Computed values

* Mg2ScSn (P4/mmm, no. 123): PBEsol B0 60 GPa